formula & space group & system & method & remark & result \\
\hline
splitting of surface-bound SiH3N(CH3)2 into adsorbed SiH2N(CH3)2 and one hydrogen adatom on the silicon-terminated (111) face of CoSi2 precovered with 9.0 chlorine atoms per square nanometer & - & cell cross-section 1.12 nm^2 & rev-vdW-DF2 & the surface itself rearranges; the layer rearranges into a higher form than its reference, and a lower one may exist; may include a further rebuilding of the surface & Si-H separation at the saddle point for the dissociating bond 2.05 Å; imaginary frequency of the transition state (magnitude, rigid slab) 665 1/cm; q_ads(TS), net Bader charge 0.10 e; ZPE difference between transition state and initial state -0.05 eV \\
addition reaction MoOCl4 + H2S → Mo(OH)(SH)Cl4 in the gas phase & - & - & transition-state theory with Eckart tunneling on ωB97M-V//ωB97X-D3(BJ) & not checked against measurements; may be far slower at low pressure & log10 rate constant (cm3 molecule-1 s-1, 100 °C, high-P limit) -33.2; log10 rate constant (cm3 molecule-1 s-1, 200 °C, high-P limit) -29.1; log10 rate constant (cm3 molecule-1 s-1, 300 °C, high-P limit) -26.4; log10 rate constant (cm3 molecule-1 s-1, 400 °C, high-P limit) -24.4 \\
H-passivated diamond(111) & - & neutral As atom on C's site, periodic surface cell, 0.88 nm² & r²SCAN+rVV10 & a carrier lies partly on the slab's underside & d̄(As–host), top layer, without the site's H 1.89 Å \\
F-adsorbed Cu(100) (θ = 11.8 F/nm², initially adsorbate-free surface) & - & removal of one surface atom as CuF2(g), 1.01 nm^2 surface supercell & rev-vdW-DF2//r²SCAN+rVV10 & not checked against measurements; a rebuilt layer, which a real surface needn't reach; an upper bound & removal energy at the easiest site found, with any ligands taken from the surface 2.42 eV \\
zircon-type ZrSiO4 & - & V_Zr-H_i pair, charge -1, C1 symmetry, local vibrational mode: the highest of 3, mainly a stretch of O-H & HSE06 at r²SCAN's lattice & - & harmonic wavenumber ν̃ 3599 1/cm \\
Si2N2O & Cmc21 & N on O's site next to N on O's site, in its lowest form at each charge & HSE & the supercell may bias an open shell's anisotropy; not checked against measurements & (+2/+1) charge transition level above the VBM at -1.5% hydrostatic volume change 0.207 eV; (+2/+1) charge transition level above the VBM at +1.5% hydrostatic volume change 0.239 eV; CTL (+2/+1) referenced to the valence band edge, -2% in-plane biaxial strain on (001) 0.270 eV; CTL (+2/+1) referenced to the valence band edge, +2% in-plane biaxial strain on (001) 0.340 eV; Fermi level above EV at which the stable charge state changes between +2 and +1, at -1% strain under uniaxial stress along [100] 0.228 eV; Fermi level above EV at which the stable charge state changes between +2 and +1, at +1% strain under uniaxial stress along [100] 0.206 eV \\
bare Co(0001) & - & ordered monolayer of the sulfonic acid C6H6O3S (R-SO3H → RSO3* + ½ H2, R = phenyl), 3.17 molecules per nm², 1 per cell & r²SCAN+rVV10 on rev-vdW-DF2 geometries & not checked against measurements; uncertain by about 0.2 μB & m_spin(coated FM slab) − m_spin(uncoated FM slab) 0.4 μB per molecule \\
amorphous HfO2/monolayer WSe2 stack & - & Se vacancy with added 2 F (charge -1; spin moment 1 μB; 1.3 Å into the monolayer WSe2 from the interface; nearest its centre are F at 1.0 Å, F at 1.4 Å and W at 2.8 Å) in a stack & PBEsol on HSE06+D3(BJ) geometries & atoms' shifts narrowly missed their lab check; one small model of the interface & W 4f ΔBE due to the defect (initial state, single atom, r = 2.8 Å from the defect centre) 0.18 eV; W 4f ΔBE due to the defect (initial state, single atom, r = 2.9 Å from the defect centre) -0.47 eV; W 4f ΔBE due to the defect (initial state, single atom, r = 3.0 Å from the defect centre) 0.14 eV; Hf 4f ΔBE due to the defect (initial state, single atom, r = 3.0 Å from the defect centre) -0.65 eV; defect-induced Se 3d core-level binding energy shift (initial-state approximation, single atom at 3.1 Å from the defect centre, lower-valued of 2 groups there) -0.25 eV; defect-induced ΔEB(Se 3d) (initial state, one atom 3.1 Å from the defect center, higher of 2 distinct values there) -0.13 eV \\
antipolar orthorhombic (Pbca) ZrO2 with Mg on 3.12% of the cation sites and Mo on 3.12% of the cation sites & - & stress-free, one quasi-random Zr30MgMoO64 cell & r²SCAN+rVV10 & - & effective coordination of O atoms 3.4; mean bond length at O sites 2.135 Å \\
rutile TiO2 & P42/mnm & point defect Pt_Ti, μ_tot(q = -1) = 1 μB, μ_tot(q = -2) = 0 μB & r²SCAN & the spin is unsure; depends on the cell's size; the host also self-traps holes; such energies were too low in their lab check & vertical emission energy for radiative hole capture at charge state -2 1.81 eV \\
bilayer of α-In2Se3-type In2Te3 (fourfold side down) in AbBcA BaAcB stacking & - & sites labeled bottom to top, uppercase for anions and lowercase for cations & HSE06-D3(BJ) on r²SCAN+rVV10 geometries & not checked against measurements; a layer's own planes slip at some shifts, so it may keep its form only by symmetry & out-of-plane potential difference (top minus bottom, in vacuum) -1949.8 mV \\
Si & Fd-3m & ruthenium interstitial at the 90° Shockley partial, Burgers vector 1/6⟨112⟩, line along ⟨110⟩, glide plane (111), core structure: glide set, with the single-period reconstruction, one defect per 15.4 Å of line & HSE06 on r²SCAN geometries & the same calculation in r2SCAN missed its lab check & binding energy to the dislocation (positive = attractive) at a Fermi level 0.1 eV above the VBM 1.12 eV; binding energy to the dislocation (positive = attractive) at a Fermi level 0.98 eV above the VBM 1.14 eV \\
4H-SiC & P63mc & point defect Ta_Si, 4H polytype, charge -1, spin 1, on the quasi-cubic site of Si, about C3v symmetry, nucleus: Si with 4 C at 1.88 to 1.90 Å, 4.54 Å from the atom with the most spin, mean of 3 alike & PBEsol on HSE06 geometries & - & integrated spin magnetization in the atom's Voronoi volume 0.003 electrons \\
β-Si3N4 & P63/m & interstitial Ir, charge -2, spin 1/2, about C3h symmetry, nucleus: N with 3 Si at 1.73 to 1.75 Å, 5.42 Å from the atom with the most spin, mean of 6 alike & PBEsol on HSE06 geometries & this charge is never the stable one & a_iso(¹⁴N) 1.08 MHz; dipolar hyperfine coupling T of ¹⁴N (A∥ = A_iso + 2T) 0.12 MHz; CQ(¹⁴N) -2.28 MHz; integrated spin magnetization in the atom's Voronoi volume 0.003 electrons \\
amorphous Ga-Zn-O with Ga:Zn = 5:1 & - & O atom (bonded to 3 Ga; 3.32 Å from the defect) at interstitial H (charge -1; as a hydroxyl; nearest metals Ga at 2.2 Å, Zn at 2.5 Å, Ga at 2.5 Å, Ga at 2.7 Å and Ga at 3.1 Å) & LAK on r²SCAN geometries & such values missed their lab check; a learned potential made the glass; metals trap two of the electrons; includes a lasting rearrangement of the glass & C_Q(¹⁷O) 5.35 MHz \\
a-Al2O3/a-In3GaZn2O8 stack & - & O atom (bonded to 1 H at 1.01 Å, 1 Zn at 2.02 Å and 2 In at 2.12 to 2.41 Å; bonded to the added H; 6.6 Å into the amorphous In3GaZn2O8 from the other interface) at Sn on In's site with added H (charge +2; 7.1 Å into the amorphous In3GaZn2O8 from the interface) in a stack & PBEsol ΔSCF on HSE06 geometries & atoms' shifts narrowly missed their lab check; one small model of the interface & O 1s CLS vs. the same atom with the defect absent 2.11 eV; ΔEB^initial(O 1s) vs. the same atom without the defect 1.57 eV; final-state term of ΔEB(O 1s) relative to the same atom in the defect-free model 0.54 eV \\